Computed values

Formula; Case; Method; Remark; Result
melt-quenched amorphous InGaZnO4 (quench rate 270 K/ps); O atom (bonded to 1 Ga and 3 Zn at 1.89 to 2.04 Å), sample 4, generated by quenching, no defect introduced; HSE06 on r2SCAN geometries; "such values missed their lab check; a learned potential made the glass"; ¹⁷O NMR quadrupolar coupling parameter C_Q -2.14 MHz
zinc oxide; Zn-site Cu adjacent to an O-site vacancy, charge +2, spin 1/2, about Cs symmetry, nucleus: O with 4 Zn at 1.97 to 1.98 Å, 5.07 Å from the atom with the most spin; HSE06; -; "isotropic hyperfine interaction with the oxygen-17 nucleus -1.46 MHz; oxygen-17 anisotropic hyperfine constant b, defined by A∥ = a + 2b -0.73 MHz; eQV_zz/h at the ¹⁷O nucleus -0.58 MHz; asymmetry parameter η 0.08; Voronoi spin population of the atom 0.004 electrons; PAW-sphere p spin population of the atom 0.003 electrons"